Simulation summary

HSE06 gives RuCuPt3Al2 (I4mm) (remark: doubtful: it includes the strain energy of another functional's geometry) an energy of mixing from RuCu4Al2 and RuPt4Al2 in the I4mm structure of -145.1 meV/atom.